r2SCAN meta-GGA gives F on O's site next to Nb on Hf's site in monoclinic HfO2 (space group P21/c) a binding energy E_b ((F_O–Nb_Hf)•• formed from F_O• + Nb_Hf•, positive = bound) of -0.32 eV, a binding energy E_b ((F_O–Nb_Hf)• formed from F_O• + Nb_Hf×, positive = bound) of 0.02 eV and a binding energy E_b ((F_O–Nb_Hf)× formed from F_O• + Nb_Hf′, positive = bound) of 0.42 eV.